Computed values

CaAu<sub>4</sub>Bi<sub>4</sub> in I4/m by PBEsol+D3(BJ) => density of states within about 0.2 eV of the Fermi energy 0.384 states/eV per atom
CoAg2Cu3 in P3m1 by MS-PBEl => density of states within about 0.2 eV of the Fermi energy 0.426 states/eV per atom, largest atomic spin magnetic moment 1.981 μ_B
Ca3Cu2O5 in Immm, +1% biaxial strain in the (010) plane, other dimensions held by r²SCAN => density of states within about 0.2 eV of the Fermi energy 0.230 states/eV per atom, E<sub>strain</sub> 1.761 meV atom⁻¹, mean biaxial stress (tension positive) 2.693 GPa
Ca<sub>2</sub>Au<sub>2</sub>Ga<sub>3</sub>Al in Cm, uniaxial strain ∥ [100]: +2.4% by MS-B86bl => density of states within about 0.2 eV of the Fermi energy 0.286 states/eV per atom
Ag3Ni in P4/mmm by vdW-DF-cx => density of states within about 0.2 eV of the Fermi energy 0.612 states/eV per atom, Fermi velocity averaged over the Fermi surface 4.940 10⁵ m/s
SrMg<sub>2</sub>Pd in Cmcm by r²SCAN => density of states within about 0.2 eV of the Fermi energy 0.581 states/eV per atom
CrHfF<sub>6</sub> in R-3 by TM => density of states within about 0.2 eV of the Fermi energy 0.542 states/eV per atom, spin polarization around the Fermi energy 100 %, largest atomic spin magnetic moment 3.702 μ_B
Ni3In4Sn in P4mm, +1.5% uniaxial strain along [110] by GGA-PBEsol (remark: doubtful) => density of states within about 0.2 eV of the Fermi energy 0.479 states/eV per atom
Fe3Al in I4/mmm, -1% biaxial strain in the (001) plane by OFR2 => density of states within about 0.2 eV of the Fermi energy 0.820 states/eV per atom, spin polarization around the Fermi energy -55.23 %, largest atomic spin magnetic moment 2.337 μ_B [observed: unstrained Fe3Al (Fm-3m): ordered moment = 2.14 μB (for Fe, Fe I site)]
ordered W<sub>0.5</sub>Mo<sub>0.5</sub>IrCo<sub>2</sub> in #38 by GGA-PBEsol => density of states within about 0.2 eV of the Fermi energy 0.791 states/eV per atom, spin polarization around the Fermi energy 6.25 %, Voigt–Reuss–Hill shear modulus 161.1 GPa, Young's modulus (Voigt–Reuss–Hill average) 413.3 GPa, largest atomic spin magnetic moment 0.489 μ_B, Poisson's ratio (Hill) 0.283
HfNiCuAl in P-3m1 by vdW-DF2 => density of states within about 0.2 eV of the Fermi energy 0.486 states/eV per atom
Zr<sub>4</sub>CuAl in P4/mmm by optB88-vdW => density of states within about 0.2 eV of the Fermi energy 0.819 states/eV per atom
Au<sub>4</sub>Cu<sub>3</sub> in Immm by optB88-vdW => density of states within about 0.2 eV of the Fermi energy 0.258 states/eV per atom
TaMnNi5Rh in Pmmm, +1.6% uniaxial strain along [010], other dimensions held by vdW-DF-C09 => density of states within about 0.2 eV of the Fermi energy 0.821 states/eV per atom, spin polarization around the Fermi energy 2.57 %, largest atomic spin magnetic moment 3.329 μ_B
NiCuAl in Imma by HSE => density of states within about 0.2 eV of the Fermi energy 0.358 states/eV per atom
Lu<sub>2</sub>Pd<sub>5</sub>PtSi in Cm by vdW-DF-cx => density of states within about 0.2 eV of the Fermi energy 0.289 states/eV per atom
HfTa2Fe3 in P4/mmm, on the lattice of NbTa2Fe3 by LDA => density of states within about 0.2 eV of the Fermi energy 0.828 states/eV per atom, spin polarization around the Fermi energy 63.54 %, largest atomic spin magnetic moment 0.841 μ_B
HfMoWN3 in Imm2, at 5 GPa by rev-vdW-DF2 => density of states within about 0.2 eV of the Fermi energy 0.517 states/eV per atom
Rb<sub>2</sub>Sc<sub>2</sub>Bi<sub>2</sub>S in I4/mmm by OFR2 => density of states within about 0.2 eV of the Fermi energy 0.214 states/eV per atom
ScHf3C2Se2 in P3m1 by WC => density of states within about 0.2 eV of the Fermi energy 0.314 states/eV per atom
K2NiF4-type Sr<sub>2</sub>MoO<sub>4</sub> by GGA-PBEsol => density of states within about 0.2 eV of the Fermi energy 0.371 states/eV per atom
TiMoRu<sub>2</sub> in P4/mmm by TPSS (remark: doubtful: the average over energy may be far from the value at the Fermi level itself, and can even change the other way) => density of states within about 0.2 eV of the Fermi energy 0.745 states/eV per atom
LaRu<sub>2</sub>AsP in I4mm by LDA+U+SOC => density of states within about 0.2 eV of the Fermi energy 0.519 states/eV per atom
Fe<sub>6</sub>GaSi in P-6m2 by PBEsol+SOC => density of states within about 0.2 eV of the Fermi energy 0.834 states/eV per atom, largest atomic spin magnetic moment 2.060 μ_B, largest orbital moment magnitude on any atom 0.052 μ_B
CuCoGe in P-62m by MS-PBEl => density of states within about 0.2 eV of the Fermi energy 0.341 states/eV per atom
Ti<sub>3</sub>TaCo<sub>4</sub> in P4/mmm by r²SCAN => density of states within about 0.2 eV of the Fermi energy 1.091 states/eV per atom
CuNiPt<sub>6</sub> in I4/mmm by r²SCAN => density of states within about 0.2 eV of the Fermi energy 1.433 states/eV per atom
ordered Cd<sub>0.8</sub>Hg<sub>0.2</sub>O in C2/m, ε<sub>biax</sub> = +2.4% in the (001) plane by AM05 (remark: doubtful: the average over energy may be far from the value at the Fermi level itself, and can even change the other way) => density of states within about 0.2 eV of the Fermi energy 0.223 states/eV per atom
VReSe<sub>3</sub>Te in Pm, ε<sub>biax</sub> = -2% in the (001) plane by rev-vdW-DF2 => density of states within about 0.2 eV of the Fermi energy 0.396 states/eV per atom, E<sub>strain</sub> 8.730 meV atom⁻¹, mean biaxial stress (tension positive) -3.376 GPa
Ru<sub>3</sub>Pt in Imm2, sheared by +1.5% between the [100] and [010] axes by WC => density of states within about 0.2 eV of the Fermi energy 1.093 states/eV per atom, Fermi velocity averaged over the Fermi surface 3.815 10⁵ m/s
MnGeS<sub>4</sub> in C2/m by GGA-PBEsol => density of states within about 0.2 eV of the Fermi energy 0.243 states/eV per atom, spin polarization around the Fermi energy 9.71 %, largest atomic spin magnetic moment 3.088 μ_B
Ba<sub>2</sub>IrPtSe<sub>6</sub> in Fm-3m, pressurized to 4 GPa by LDA => density of states within about 0.2 eV of the Fermi energy 1.048 states/eV per atom